Calculated properties

the reaction Ru(C6H6)(chd)* → Ru(chd)* + C6H6* on Al-terminated RuAl(100) precovered with 4.3 C2H5 per nm², 1.61 nm² cell, chd: 1,3-cyclohexadiene
functional: r2SCAN+rVV10//rev-vdW-DF2
remark: the same calculation in rev-vdW-DF2 missed its lab check on clean surfaces' barriers; the barrier may be too high, as the path starts above the reactants' lowest state; the saddle has no imaginary mode on a rigid slab; the clean surface's value is doubtful
change in apparent activation energy relative to the clean surface, both measured from the gas phase: 0.21 eV